[DFT-r2SCAN] LiAgCl2 (P-4m2, No. 115): calculated direct band gap = 3.04 eV
[DFT-r2SCAN] La2Co3IrSi4 (P-4m2, No. 115): magnetic moment per atom = 0.00 Bohr magnetons per atom